Simulation summary

formula & symmetry & system & functional & remark & result \\
\hline
monoclinic BiIn$_2$SbTe$_6$ & #8 & two-dimensional structure, 1 layer & PBE+D3(BJ) & doubtful & electron affinity χ 4.97 eV \\
stishovite (silica) & #136 & neutral silicon vacancy (VSi), 48-atom cell & r2SCAN & doubtful & M$_{tot}$ per cell 3.926 Bohr magnetons \\
hexagonal ScAu$_3$ & #194 & neutral scandium vacancy (VSc), 24-atom cell & PBE & - & average outward displacement of the defect's nearest neighbors -0.021 Å; largest host-atom relaxation distance 0.054 Å \\
orthorhombic Hf$_3$Ti$_3$NiAl$_2$ & #38 & - & SevenNet-0 (machine-learned potential) & - & atomic volume 18.0 Å³/atom \\
TiNbMo2 & Imm2 & (010) surface, 8.8 Å film & WC & - & near-Fermi-level density of states (DOS, window half-width ≈ 0.2 eV) 1.094 states/eV per atom \\
monoclinic Li$_3$Co$_2$VO$_6$ & #12 & neutral lithium vacancy (Vac$_{Li}$) (site 1 of 2), 24-atom cell & PBEsol & - & M$_{tot}$ per cell 3 Bohr magnetons; highest spin magnetic moment among all atomic sites 1.307 Bohr magnetons \\
cubic perovskite lithium barium hydride & - & neutral hydrogen vacancy (VH), 40-atom cell & r2SCAN & - & M$_{tot}$ per cell 1 Bohr magnetons; highest spin magnetic moment among all atomic sites 0.025 Bohr magnetons \\
orthorhombic Ni$_2$SiGe & #26 & - & r2SCAN & - & near-Fermi-level density of states (DOS, window half-width ≈ 0.2 eV) 0.257 states/eV per atom \\